DFT results

Within PBEsol, θ-CuAl2 symmetric tilt grain boundary (112)[1-10] with substitutional W on Cu sites (1.21 solute atoms per nm²) (remark: not checked against measurements; may include another fault beside the boundary; a lower structure may exist) is found to have a segregation energy at the most favourable site relative to the corresponding bulk CuAl2 site, negative if bound of -0.85 eV.